Simulation summary

1. hexagonal TaNb2N3 [P-6m2, #187], (0001) biaxial strain, ε_∥ = +1.5%: vdW-DF-cx electronic DOS in a window of about ±0.4 eV centered on the Fermi energy 0.142 states/eV per atom
2. cementite-type Pd3P: PBEsol electronic DOS in a window of about ±0.4 eV centered on the Fermi energy 0.376 states/eV per atom